Calculated properties

the aqueous cleavage of the Ge-O bond of Ge(OH)3-OSiH3 (a cluster model of SiGe's oxide) by NH2OH (by its O), 3 further explicit waters, etchant at 1 mol/L, associative path | ωB97M-V/C-PCM//B3LYP-D4 (remark: this method missed its lab check) | largest free energy barrier at 25 °C measured from the reactants or any preceding minimum: 67.2 kJ mol⁻¹ | decadic logarithm of the Eyring–Polanyi rate per bond in s⁻¹ at 25 °C with etchant at 1 mol dm⁻³: 1.0
HF-promoted Si–N hydrolysis of the silicon nitride model cluster Si(NHSiH₃)₂F-NHSiH₃ in water, 3 extra explicit H2O, [etchant] = 1 M, associative alternative to the lowest pathway found | ωB97M-V/SMD//B3LYP-D4 (remark: this method missed its lab check; ωB97M-V's Si-N barriers are far below those from measured etch rates) | largest free energy barrier at 25 °C measured from the reactants or any preceding minimum: 68.3 kJ mol⁻¹
wet-etch step in which HF and H₃O⁺ in water jointly break the Si-O bond of the SiO₂ cluster model Si(OH)F₂-OSi(OH)₃, 3 extra explicit H2O, [preassociated etchant] = 1 M, associative alternative to the lowest-energy path found | ωB97M-V/C-PCM//B3LYP-D4 (remark: this method missed its lab check) | largest free energy barrier at 25 °C measured from the reactants or any preceding minimum: 57.5 kJ mol⁻¹
B-O bond-breaking reaction of water with the borosilicate glass model B(OH)F-OSi(OH)₃ in aqueous solution, associative mechanism, in pure water, 3 extra water molecules treated explicitly | DLPNO-CCSD(T)/CBS//B3LYP-D4 plus ωB97M-V/SMD solvation (remark: this method missed its lab check) | largest free energy barrier at 25 °C measured from the reactants or any preceding minimum: 37.1 kJ mol⁻¹ | log10(k_Eyring/s⁻¹) per bond at 25 °C in pure water: 6.3